According to GGA-PBE, Zr3Ge3N8 in R3 (remark: doubtful: it includes the strain energy of another functional's geometry) has a formation enthalpy of -0.57 eV per atom.

According to revPBE, Sr2HfPbO6 in P4/mmm, no. 123 (remark: doubtful: it includes the strain energy of another functional's geometry) has a formation enthalpy of -2.26 eV per atom.